compound & space group & case & theory & remark & result & experiment \\
\hline
rhombohedral Al$_{3}$O$_{3}$(PO$_{4}$) & R3m, rhombohedral & - & r²SCAN & - & theoretical density 3.34 g/cm³; energy relative to the most stable decomposition products 18 meV/atom; E$_{coh}$ per atom 6.14 eV atom⁻¹ & - \\
monoclinic HfZrO$_{3}$S & P2$_{1}$/c, monoclinic & temperature: 300 & r²SCAN & - & κ$_{L}$,c(300 K) from DFT (r2SCAN) + phonon BTE 6.15 W m⁻¹ K⁻¹ & - \\
LiBO2 & I-42d & temperature: 300 & Boltzmann equation in PET-MAD, on a structure that the potential relaxed and DFT didn't & - & direction-averaged lattice thermal conductivity at room temperature from the phonon BTE with a machine-learning interatomic potential 32.20 W m⁻¹ K⁻¹; largest principal value of the lattice thermal conductivity tensor at room temperature (machine learning interatomic potential, phonon BTE) 32.84 W m⁻¹ K⁻¹; lattice thermal conductivity along the least conductive direction at room temperature (BTE, machine-learned potential) 30.92 W m⁻¹ K⁻¹; highest-to-lowest directional ratio of lattice thermal conductivity κ$_{l}$ at room temperature obtained by solving the BTE with a machine learning potential (MLP) 1.06; direction-averaged LTC in the isotopically pure limit at room temperature (MLP-based phonon BTE) 33.36 W m⁻¹ K⁻¹; MLIP-BTE average phonon linewidth normalized by frequency at room temperature 0.80 % & - \\
monoclinic PbHfV$_{2}$O$_{8}$ & P2$_{1}$/c, monoclinic & - & r2SCAN+U & - & shear modulus of elasticity 42.7 GPa; Young's modulus of elasticity 114 GPa & - \\
tetragonal Ag$_{2}$CdGeS$_{4}$ & P$\bar{4}$2m, tetragonal & - & r²SCAN & - & formation energy from the elements -0.42 eV atom⁻¹ & - \\
Cs2MgTiSi2 & P-4m2 & - & r²SCAN & - & formation energy from the elements -0.12 eV atom⁻¹ & - \\
orthorhombic Ni$_{4}$TaNb$_{4}$Sb$_{3}$O$_{24}$ & Cmm2, orthorhombic & - & r2SCAN+U & - & maximum local moment m$_{max}$ 1.71 μB; magnetization 0.00 T; ferromagnetic stabilization energy relative to the lowest competing magnetic order -5 meV per magnetic atom & - \\
Li3Mg2Cu3Ge2Si & Imm2 & - & r2SCAN+rVV10 & - & theoretical density 4.60 g/cm³; energy relative to the most stable decomposition products 60 meV/atom; E$_{coh}$ per atom 3.31 eV atom⁻¹; density of states at the Fermi energy 0.24 per eV per atom & - \\
(001)-oriented tetragonal Tm$_{3}$S$_{4}$ surface & I4/mmm, tetragonal & - & r2SCAN+rVV10 & - & surface formation energy 0.91 J m⁻² & - \\
hexagonal Co$_{3}$Ge$_{2}$As & P$\bar{6}$2m, hexagonal & - & r²SCAN & - & incompressibility 163 GPa & - \\
orthorhombic Ca$_{4}$GaSn$_{3}$ & Pmm2, orthorhombic & - & r²SCAN & - & plasma frequency anisotropy ω$_{p}$,mid/ω$_{p}$,max along the principal axes 0.57; fraction of incident solar radiation absorbed by a flat surface 56 %; T$_{vis}$ (daylight, 10 nm thick film) 25 %; −Re(ε)/Im(ε) at a wavelength of 800 nm 0.00; power reflection coefficient at 800 nm 42 %; ΔR between polarizations at 800 nm 19 points & - \\
(210)-oriented cubic Ba$_{2}$MgTaO$_{6}$ surface & Fm$\bar{3}$m, cubic & - & r²SCAN & - & surface formation energy 1.00 J m⁻² & - \\
monoclinic Au$_{5}$Si$_{3}$ & C2/m, monoclinic & - & r²SCAN & - & √⟨v_F²⟩ 5.93 10⁵ m/s; a-axis plasma frequency 4.18 eV; plasma frequency along the b axis 3.40 eV; plasma frequency ω$_{p}$ along c 2.92 eV & - \\
rhombohedral WMo$_{7}$O$_{24}$ & R3, rhombohedral & - & r2SCAN+U & - & mean atomic volume 13.4 Å3/atom & - \\
kagome FeSn & P6/mmm, hexagonal & - & r²SCAN & - & incompressibility 95 GPa & - \\
SmWO3N & P-1 & (001) surface & r²SCAN & - & surface formation energy 0.82 J m⁻² & - \\
monoclinic TlCu$_{3}$Se$_{2}$ & C2/m, monoclinic & - & r2SCAN+rVV10 & - & theoretical density 7.99 g/cm³; energy relative to the most stable decomposition products 24 meV/atom; E$_{coh}$ per atom 3.59 eV atom⁻¹ & - \\
(10$\bar{1}$3)-oriented hexagonal Nb$_{2}$CN surface & P6$_{3}$/mmc, hexagonal & - & r²SCAN & - & surface formation energy 2.21 J m⁻² & - \\
triclinic KAlSn$_{5}$ & P1, triclinic & - & r2SCAN+rVV10 & - & shear modulus of elasticity 22 GPa; Young's modulus of elasticity 56 GPa & - \\
(10$\bar{1}$0)-oriented 6H-GaP surface & - & - & r²SCAN & - & surface formation energy 1.00 J m⁻² & GaP (F-43m): surface energy 1.5 J/m² (single crystal, (110) face, indentation bend fracture) \\
AlSiCN & Pmn21 & - & HSE06 & - & mean atomic volume 10.3 Å3/atom & - \\
rhombohedral Ba$_{4}$CaSnNb$_{2}$O$_{12}$ & R$\bar{3}$m, rhombohedral & - & r²SCAN & - & mean atomic volume 14.6 Å3/atom & - \\
orthorhombic La$_{2}$BeO$_{4}$ & Pnma, orthorhombic & - & r²SCAN & without LO-TO splitting & highest Γ-point phonon frequency 1034 cm^-1 & - \\
tetragonal Co$_{17}$Al$_{15}$ & P4/mmm, tetragonal & - & r²SCAN & - & mean atomic volume 11.4 Å3/atom & - \\